First-principles data

ordered Cd0.25Zn0.75S (P-4m2), keeping the CdZn3Se4 lattice
functional: r²SCAN
average distance from each atom to its closest neighbor: 2.483 Å
average distance from the S site to its 4 nearest neighbors: 2.505 Å

ordered Sr0.5Ca0.5Se3 (P-4), keeping the SrCaS6 lattice
functional: r²SCAN
average distance from each atom to its closest neighbor: 2.539 Å
average distance from the Se site to its first coordination shell: 2.369 Å

Heusler MnFe2Si, (110)-plane biaxial strain: +1.6%, cell clamped out of plane
functional: GGA-PBEsol
average distance from each atom to its closest neighbor: 2.402 Å
shortest bond length from Mn to its first coordination sphere: 2.405 Å
first-shell Mn bond distance (max.): 2.426 Å

Hf3Se2 (I4/mmm), keeping the Hf3Te2 lattice
functional: r2SCAN+D3(BJ)
average distance from each atom to its closest neighbor: 2.797 Å
average distance from the Se site to its 5 nearest neighbors: 2.801 Å

CuHg2InTe4 (Cm), (010)-plane biaxial strain: +3.6%, cell clamped out of plane
functional: r²SCAN
average distance from each atom to its closest neighbor: 2.773 Å
shortest bond length from Hg to its first coordination sphere: 2.835 Å
first-shell Hg bond distance (max.): 2.969 Å

LuAlO3 (R-3c), on the lattice of LaAlO3
functional: r²SCAN
average distance from each atom to its closest neighbor: 2.006 Å
average distance from the Lu site to its 12 nearest neighbors: 2.702 Å

cesium tin bromide (CsSnBr3) (I4/mcm), keeping the CsPbBr3 lattice
functional: HSE06
average distance from each atom to its closest neighbor: 3.158 Å
average distance from the Sn site to its 6 nearest neighbors: 2.985 Å

In2SnBi2 (C2/m), (100)-plane biaxial strain: +1%, cell clamped out of plane
functional: r²SCAN
average distance from each atom to its closest neighbor: 3.196 Å
shortest bond length from Sn to its first coordination sphere: 3.119 Å
first-shell Sn bond distance (max.): 3.881 Å